Computed values

indium gallium zinc oxide (InGaZnO4) [P2/m], magnesium–fluorine defect pair (Mg_Zn–F_i), ordered cation arrangement, most stable geometry at each charge q; DD-r²SCAN (remark: not checked against measurements); relaxation volume (charge -1, Fermi level at the valence band top): 5.5 Å³; relaxation volume (charge -1, Fermi level at the conduction band bottom): 1.8 Å³; slope of the formation energy with tensile biaxial strain in the (001) plane (charge -1, Fermi level at the valence band top): -226 meV/%; slope of the formation energy with tensile strain under uniaxial stress along [100] (charge -1, Fermi level at the valence band top): -52 meV/%
Cl-covered α-cristobalite SiO2(101) (Cl coverage = 4.9 nm⁻²), surface Cl atom (bonded to O of the adsorbate; 0.3 Å above the adsorbate-free surface's top heavy atom) beside reacted atomic O (turned into ClO (with Cl from the slab, on Si)), at a coverage of 0.61/nm²; PBEsol ΔSCF on r²SCAN+rVV10 geometries (remark: its lab check passed, but had no case like this; other products may be lower; less sure, as electrons probably drifted into a level that the hole pulls down); core-level Cl 2p3/2 binding energy (from the vacuum level of the adsorbate-free surface, calibrated to one measured line): 207.00 eV
adsorbed Si atom on the Ru(0001) surface, 1.7 × 10¹⁴ Si atoms/cm², lowest-energy position; r²SCAN+rVV10 on rescaled rev-vdW-DF2 geometries (remark: the same calculation in rev-vdW-DF2 missed its lab check on pure metals); adsorption energy (Si taken from solid Si, negative if exothermic): -1.03 eV